Simulation summary

Crystal, Space group, System, Method, Remark, Result
SrMgOTe, "P6_3mc, no. 186", -, HISS, -, ΘD (elastic) 278.7 K
KRb3I4Br2Cl2, "P1, no. 1", -, r²SCAN, -, mean high-frequency relative permittivity 3.162; long-wavelength refractive index n∞ averaged over polarisation directions 1.778
L12 CrPd3, -, -, GGA-PBEsol, not the ground state, volume 14.1 Å³ per atom
CaMn2Si2N, "I4/mmm, no. 139", -, MACE-MPA-0 (machine-learned potential), not the ground state; without LO-TO splitting, ω_max(Γ) 780 cm-1
HfRh2Zn, "P4/mmm, no. 123", -, PET-MAD-S 1.6 (machine-learned potential), -, elastic stiffness constant C44 89.70 GPa; Hill-averaged Poisson ratio 0.313; longitudinal sound velocity vl (polycrystalline) 4.910 km/s; polycrystalline shear wave velocity 2.561 km/s; ΘD (elastic) 345.8 K
HfZr3O, "Pm-3m, no. 221", -, GGA-PBEsol, -, ρ(300 K) 20.2 μΩ cm
NaLiSn2I6, "R3, no. 146", -, PET-MAD-S 1.6 (machine-learned potential), -, lowest zone-center optical phonon frequency (negative if imaginary) 36.56 cm-1
YZnPO, "R-3m, no. 166", +6.75% shear strain between [1-100] and [11-20], mBEEF, -, computed Eg 1.24 eV